First-principles data

Compound, Case, Theory, Remark, Result
free-standing (100) film of 3 cation layers cut from body-centred tetragonal (P42/mnm) AlN, "indices based on a 5.3 × 5.3 × 3.1 Å unit cell, bare surfaces", HSE06 on r2SCAN+rVV10 geometries, not checked against measurements; the k-mesh can miss a band edge, "electron affinity (from the bulk band edge, mean of both faces) 1.31 eV"
free-standing (110) film of 10 cation layers cut from zinc blende (F-43m) ZnO, "indices based on a 4.5 × 4.5 × 4.5 Å unit cell, bare surfaces", r2SCAN+rVV10, not checked against measurements; the k-mesh can miss a band edge, "electron affinity (from the bulk band edge, mean of both faces) 5.12 eV"
Pca2_1 ZrO₂ (110) slab in vacuum (12 cation layers), "polar axis [001], no adsorbates", r2SCAN+rVV10, not checked against measurements; the k-mesh can miss a band edge, "electron affinity (from the bulk band edge, mean of both faces) 1.73 eV"
free-standing (001) slab of monoclinic (P21/c) HfO₂ with 6 cation layers, 1 × 3 O removed and 1 × 2 N added per 26 Å² of each surface, HSE06 on r2SCAN+rVV10 geometries, not checked against measurements; the k-mesh can miss a band edge, "electron affinity (from the bulk band edge, mean of both faces) 3.15 eV"
freestanding rutile-type SnO₂ (P42/mnm) nanosheet with (110) faces and a thickness of 4 cation layers, "in-plane lattice constants optimized, areas taken before relaxation, unpassivated", r2SCAN+rVV10, not checked against measurements; the k-mesh can miss a band edge, "electron affinity (from the bulk band edge, mean of both faces) 6.61 eV"
a free-standing (111) film of 5 cation layers cut from polar orthorhombic (Pca21) Hf0.5Zr0.5O2, "polar axis c, Hf and Zr in alternate planes, with 2 × (OH⁻ added on the positive face and H⁺ added on the negative face) per 45 Å² cell", one-shot HSE06 on r2SCAN+rVV10 orbitals and geometries, not checked against measurements; it may have no barrier to the lower form; sensitive to the arrangement of H; only metastable; the k-mesh can miss a band edge, "electron affinity (from the bulk band edge, polarization's positive face) 0.73 eV; electron affinity (from the bulk band edge, polarization's negative face) 0.45 eV"
a free-standing (110) film of 10 cation layers cut from anatase (I41/amd) TiO2, bare, one-shot HSE06 on r2SCAN+rVV10 orbitals and geometries, not checked against measurements; one-shot gaps come out too wide in this compound; the k-mesh can miss a band edge, "electron affinity (from the bulk band edge, mean of both faces) 3.91 eV"
a free-standing (-201) film of 6 cation layers cut from θ (C2/m) Al2O3, "indexed on a 11.8 × 2.9 × 5.6 Å cell, bare", HSE06 on r2SCAN+rVV10 geometries, not checked against measurements; the k-mesh can miss a band edge, "electron affinity (from the bulk band edge, mean of both faces) 2.44 eV"
free-standing (011̄2)-cut membrane of corundum-structured Ga₂O₃ (R3̄c) comprising 14 cationic layers, "indices based on a 5.0 × 5.0 × 13.4 Å unit cell, bare surfaces", one-shot HSE06 on r2SCAN+rVV10 orbitals and geometries, not checked against measurements; the k-mesh can miss a band edge, "electron affinity (from the bulk band edge, mean of both faces) 3.52 eV"
free-standing (01-11) film of 6 cation layers cut from hexagonal (P-3m1) La2O3, "indices based on a 3.9 × 3.9 × 6.1 Å unit cell, bare surfaces", HSE06 on r2SCAN+rVV10 geometries, not checked against measurements; the k-mesh can miss a band edge, "electron affinity (from the bulk band edge, mean of both faces) 0.49 eV"